{"compound": "β-Si3N4(10-10) with 2.3 HBr/nm² adsorbed on the bare surface", "system": "cell area 1.32 nm²", "method": "HSE06//r2SCAN+rVV10", "remark": "a rebuilt layer, which a real surface needn't reach", "E_vac(modified) − E_vac(unmodified), each relative to the potential deep in the slab [eV]": -0.47}
{"compound": "GaN(0001) (0.75 ML NH2 and 0.25 ML NH3 filling the Ga top sites) + 5.7 HF adsorbed per nm²", "system": "cell area 1.05 nm²", "method": "r2SCAN+rVV10", "remark": "the polar slab has an unscreened field", "E_vac(modified) − E_vac(unmodified), each relative to the potential deep in the slab [eV]": 0.36}
{"compound": "initially bare α-Al2O3(1-102) slab carrying 0.8 adsorbed HBr per nm²", "system": "cell area 1.22 nm²", "method": "r2SCAN+rVV10", "E_vac(modified) − E_vac(unmodified), each relative to the potential deep in the slab [eV]": 0.54}